DFT results

The H interstitial (H_i) in ordered Mg0.125Zn0.875Se in No. 216 (ordered alloy) was studied in DFT-r2SCAN, where its nearest-neighbour H–Se distance, charge state +1 equals 1.49 Å and its nearest-neighbour H–Zn distance, charge state -1 equals 1.66 Å.